Simulation summary

According to PBEsol, Mg$_{2}$B [C2/m] (remark: doubtful: it relaxed to a cell whose proportions differ from the given one's by over 8%) has a V/N of 15.7 Å^3/atom.
At the PBEsol level, Zn$_{4}$SiGeO$_{8}$ [I$\bar{4}$] shows a V/N of 11.7 Å^3/atom.
According to r²SCAN, Ga$_{3}$InAlP$_{5}$ [Cm] has a V/N of 21.3 Å^3/atom.
At the r²SCAN level, rubidium hydrogen sulfide [R3m] shows a V/N of 26.6 Å^3/atom.
According to r²SCAN, CdZn5O6 [Cm] has a V/N of 12.6 Å^3/atom.
At the SevenNet-l3i5 (machine-learned potential) level, SnGaAlAgBa [C2] shows a V/N of 25.8 Å^3/atom.
At the PET-OMat-S (machine-learned potential) level, Ga$_{2}$Rh$_{2}$Ge [C2/m] shows a V/N of 16.1 Å^3/atom.
At the LDA level, GaAl$_{3}$Mg$_{2}$O$_{8}$ [R$\bar{3}$m] shows a V/N of 9.6 Å^3/atom.
At the HISS level, ordered Zr$_{0.5}$Ti$_{0.5}$Pd$_{3}$ [P6$_{3}$/mmc] shows a V/N of 15.2 Å^3/atom.
At the SevenNet-0 (machine-learned potential) level, thallium metaphosphate [P2$_{1}$/c] shows a V/N of 17.6 Å^3/atom.
According to SevenNet-0 (machine-learned potential), La3N2S [P-3m1] has a V/N of 20.8 Å^3/atom.
According to r²SCAN, Bi$_{2}$SnCd [I$\bar{4}$2d] has a V/N of 38.3 Å^3/atom.
According to r²SCAN, Ga$_{4}$RhRu$_{5}$Mn$_{2}$ [Cm] (remark: not the ground state) has a V/N of 13.4 Å^3/atom.
At the HSE06 level, ScIn$_{2}$LaO$_{6}$ [P1] shows a V/N of 14.0 Å^3/atom.
At the r²SCAN level, CuRu$_{4}$Zr$_{5}$ [P4/mmm] shows a V/N of 17.3 Å^3/atom.
According to PBEsol, Ba2SrCaTe4 [P2/m] has a V/N of 37.7 Å^3/atom.